Calculated properties

## monolayer SnSe in the SnS structure, εxx = εyy = +1%, non-polar configuration with a and b of the polar phase
PBEsol results
remark: not checked against measurements
E − E_polar: 1.31 meV per 4-atom cell